Calculated properties

## InGa4P3As2 (Cm), (010) surface, 7.9 Å film
GGA-PBEsol results
mean distance to the nearest neighbour: 2.375 Å
distance between the film's outermost nuclei: 6.812 Å
shortest distance between two atoms: 2.321 Å

## Ni3Sn (0001) (P63/mmc), 6.3 Å film
GGA-PBEsol results
mean distance to the nearest neighbour: 2.525 Å
distance between the film's outermost nuclei: 4.503 Å
shortest distance between two atoms: 2.499 Å

## PtNi4Al5 (110) (P4/mmm), 4.1 Å film
GGA-PBEsol results
mean distance to the nearest neighbour: 2.456 Å
distance between the film's outermost nuclei: 2.216 Å
shortest distance between two atoms: 2.434 Å

## CoCu3 (001) (C2/c), 7.0 Å film
GGA-PBEsol results
mean distance to the nearest neighbour: 2.404 Å
distance between the film's outermost nuclei: 5.275 Å
shortest distance between two atoms: 2.282 Å

## WSSe (R3m), two-dimensional crystal, 4 layers
PBE+D3(BJ) results
mean distance to the nearest neighbour: 2.454 Å
height between the outermost atoms: 22.08 Å
mean spacing of the layers: 6.271 Å

## fcc Pt (001), 11.9 Å film
GGA-PBE results
mean distance to the nearest neighbour: 2.780 Å
distance between the film's outermost nuclei: 9.807 Å
shortest distance between two atoms: 2.768 Å

## HfWO4, (010) surface slab, about 10 Å thick ({110} on the underlying tetragonal axes), with Se for the outermost O
GGA-PBEsol results
mean distance to the nearest neighbour: 2.057 Å
height between the outermost atoms: 11.07 Å
distance from a replaced site to the nearest atom of the rest of the film: 2.422 Å

## NbCoTe2 (P21/c), two-dimensional crystal, 1 layer
PBE+D3(BJ) results
mean distance to the nearest neighbour: 2.537 Å
height between the outermost atoms: 4.721 Å
lattice constant a: 6.248 Å
lattice constant b: 7.642 Å

## InGaNAs (11-20) (P3m1), 5.6 Å film
GGA-PBEsol results
mean distance to the nearest neighbour: 2.074 Å
distance between the film's outermost nuclei: 4.572 Å
shortest distance between two atoms: 1.846 Å

## ordered Na1.5Li1.5Sb (11-20) (P3m1), 5.1 Å film
GGA-PBE results
mean distance to the nearest neighbour: 2.827 Å
distance between the film's outermost nuclei: 3.554 Å
shortest distance between two atoms: 2.668 Å

## hcp Zn (P63/mmc), (0001) surface, 11.6 Å film
GGA-PBEsol results
mean distance to the nearest neighbour: 2.635 Å
distance between the film's outermost nuclei: 9.219 Å
shortest distance between two atoms: 2.635 Å

## NiTiCl6 (R3), two-dimensional crystal, 1 layer
rev-vdW-DF2 results
mean distance to the nearest neighbour: 2.355 Å
height between the outermost atoms: 2.715 Å
lattice constant a: 5.991 Å

## Na2LiRh3O6 (C2/m), (010) surface, 9.4 Å film
r²SCAN results
mean distance to the nearest neighbour: 2.055 Å
distance between the film's outermost nuclei: 7.988 Å
shortest distance between two atoms: 1.958 Å

## Ti2WSi6 (001) (C222), 19.4 Å film
GGA-PBEsol results
mean distance to the nearest neighbour: 2.542 Å
distance between the film's outermost nuclei: 17.37 Å
shortest distance between two atoms: 2.519 Å

## rock-salt SnAs (Fm-3m), (110) surface, 10.1 Å film
GGA-PBEsol results
mean distance to the nearest neighbour: 2.786 Å
distance between the film's outermost nuclei: 8.116 Å
shortest distance between two atoms: 2.762 Å

## NiAg3 (111) (Pm-3m), 6.8 Å film
GGA-PBEsol results
mean distance to the nearest neighbour: 2.708 Å
distance between the film's outermost nuclei: 4.564 Å
shortest distance between two atoms: 2.653 Å

## Zr3Te4S2, two-dimensional crystal
GGA-PBEsol results
mean distance to the nearest neighbour: 2.685 Å
height between the outermost atoms: 3.687 Å
lattice constant a: 6.592 Å
lattice constant b: 11.38 Å
mean distance from Te to its 3 nearest neighbours: 2.890 Å
mean distance from S to its 3 nearest neighbours: 2.528 Å

## Ga2CO (R3m), (11-20) surface, 6.6 Å film
GGA-PBEsol results
mean distance to the nearest neighbour: 1.912 Å
distance between the film's outermost nuclei: 5.416 Å
shortest distance between two atoms: 1.872 Å

## monoclinic CoGe (C2/m), (100) surface, 11.3 Å film
DFT-LDA results
mean distance to the nearest neighbour: 2.318 Å
distance between the film's outermost nuclei: 9.964 Å
shortest distance between two atoms: 2.251 Å

## TiCrN2 (110) (P4/mmm), 8.4 Å film
GGA-PBE results
mean distance to the nearest neighbour: 2.041 Å
distance between the film's outermost nuclei: 6.377 Å
shortest distance between two atoms: 1.956 Å

## Ca2AgGe (010) (Amm2), 3.9 Å film
GGA-PBEsol results
mean distance to the nearest neighbour: 2.775 Å
distance between the film's outermost nuclei: 2.834 Å
shortest distance between two atoms: 2.605 Å

## RuIrO4 (P-421m), (100) surface, 4.5 Å film
r²SCAN results
mean distance to the nearest neighbour: 1.909 Å
distance between the film's outermost nuclei: 4.029 Å
shortest distance between two atoms: 1.880 Å

## ZrTi2SnTe8 (P2/m), sheet, 2 layers
PBE+D3(BJ) results
mean distance to the nearest neighbour: 2.791 Å
height between the outermost atoms: 10.10 Å
mean spacing of the layers: 6.480 Å

## MoPtNi (100) (Imm2), 5.4 Å film
GGA-PBEsol results
mean distance to the nearest neighbour: 2.494 Å
distance between the film's outermost nuclei: 3.878 Å
shortest distance between two atoms: 2.473 Å